Computed values

r2SCAN+rVV10 predicts that tetragonal Ca5Sb3F (I4/mcm) has a nearest neighbours (Ca–F) of 2.32 Å and a nearest neighbours (Ca–Sb) of 3.05 Å.
DFT (r2SCAN) predicts that RbVO(SO4)2 (P212121) has a shear modulus of 16.9 GPa, a Young's modulus of 42.3 GPa, a Poisson ratio of 0.25, a density of 3.07 g/cm³, a hydrostatic bulk modulus of 22.7 GPa and a universal anisotropy index of 2.3.
DFT (r2SCAN) predicts that tetragonal Pd7SnSi2 (I4/mmm) has a states at Fermi level with spin-orbit coupling of 0.30 per eV per atom.
DFT (r2SCAN) predicts that monoclinic Ti2Pd2Zn3 (C2/m) has an absorption of a small sphere in water (400 to 700 nm) of 17 μm²/μm³ and an absorption of a small sphere in water (700 to 1350 nm) of 4.2 μm²/μm³.
DFT (r2SCAN) gives Sc4Au3Al (R-3m) a colour CIELAB (L*) of 73, a colour CIELAB (a*) of 1, a colour CIELAB (b*) of 2 and a colour CIELAB (C*) of 2.
r2SCAN+rVV10 gives monoclinic Ra2LaAg5S6 (C2/m) an electrons per atom (filled shells, Ag 4d) of 9.8, a band centre from the valence band top (filled shells, Ag 4d) of -3.61 eV, an electrons per atom (filled shells, La 5d) of 1.9, an electrons per atom (filled shells, La 4f) of 0.2, a band centre from the valence band top (filled shells, La 4f) of -1.53 eV and an electrons per atom (filled shells, S 3p) of 5.1.
DFT (r2SCAN) gives rhombohedral CaRuO3 (R-3) an energy above hull of 89 meV/atom, a cohesive energy of 5.37 eV/atom and a density of 5.03 g/cm³.
r2SCAN+rVV10 gives tetragonal Rb2Ba6Sb5HO (I4/mcm) a mean Bader basin volume (Rb) of 30.4 Å³, a mean Bader basin volume (Ba) of 30.4 Å³, a mean Bader basin volume (Sb) of 53.1 Å³, a mean Bader basin volume (O) of 18.9 Å³ and a mean Bader basin volume (H) of 18.4 Å³.
DFT (r2SCAN) predicts that Ni20AlB14 (Fm-3m) has a unscreened plasma energy of free electrons of 2.38 eV, a plasmonic quality −ε1/ε2 at 633 nm of 0.26, a sunlight absorbed by an opaque piece of 40 %, a daylight through a 10 nm film of 30 % and a mean interband ε2 from 800 to 2500 nm of 47.
DFT (r2SCAN) gives orthorhombic LiAcPu2N4 (Cmcm) a net moment of 1.00 μB/atom.
DFT (r2SCAN) gives LaMgMnGe2 (I-4m2) a log moment slope with log volume of 0.47 and a hydrostatic bulk modulus of 72.4 GPa.
r2SCAN+rVV10 predicts that orthorhombic BNH2Br2 (Cmc21) has a quadrupole coupling size (N) of 0.542 MHz, a highest NQR line (N) of 0.533 MHz, a field gradient Vzz (H) of 3.04 ×10²¹ V/m², a field gradient's asymmetry (H) of 0.01, a quadrupole coupling size (H) of 0.210 MHz and a highest NQR line (H) of 0.158 MHz.